DFT results

- gas-phase negative ion formation via e⁻ + SiFClBr → SiFCl + Br⁻: CCSD(T)//ωB97X-D3(BJ) (remark: not checked against measurements) thermochemical onset at 0 K -1.29 eV
- monoclinic HfO₂(010) slab contacted on both sides by TiN(001), with a surplus of 7.5 O atoms nm⁻², Hf atom (bonded to 5 O at 1.99 to 2.13 Å; 2.1 Å from the defect's centre; 3.1 Å into the monoclinic HfO2(010) from the electrode's outer plane) at an O vacancy (1.6 Å into the monoclinic HfO2(010) from the electrode's outer plane) in a stack: PBEsol ΔSCF on r²SCAN geometries (remark: atoms' shifts narrowly missed their lab check; one small model of the interface; a lower structure may be missing; a final state screened by an electron from the metal, up to 1 eV under the poorly screened one; the frozen core made Hf's shifts 21% too large in test molecules) Hf 4f core-level shift relative to the same atom in the defect-free structure 0.30 eV, initial-state term of ΔEB(Hf 4f) relative to the same atom in the defect-free model 0.48 eV, final-state contribution to the Hf 4f core-level shift relative to the same atom without the defect -0.18 eV
- bare NiAl(110), O atom (bonded to C) of intact adsorbed CO, coverage 1.08 per nm²: PBEsol ΔSCF on r²SCAN+rVV10 geometries (remark: its lab check passed, but had no case like this) BE(O 1s) relative to the Fermi edge with single-line experimental calibration 532.44 eV
- α-cristobalite SiO₂(101) surface with a single-silanol density of 4.9 nm⁻², reaction OH* + EtSH → SEt* + H2O (surface group's replacement), 1.63 nm² surface cell: transition-state theory on rev-vdW-DF2//r²SCAN+rVV10 (remark: not checked against measurements) common logarithm of the rate constant in s⁻¹ for the adsorbed reactant to cross the barrier at 300 °C -0.9, common logarithm of the rate constant in s⁻¹ for the adsorbed reactant to cross the barrier at 400 °C 1.0